Computed values

Calculations on a pair made of the nitrogen interstitial and the carbon interstitial in diamond cubic elemental silicon [Fd-3m] (charge 0, Cs symmetry, local vibrational mode: the highest of 6, shared by the defect's N and C) with HSE06 at r²SCAN's lattice yield a harmonic vibrational frequency (64-site supercell, single k-point) of 1113 cm^-1.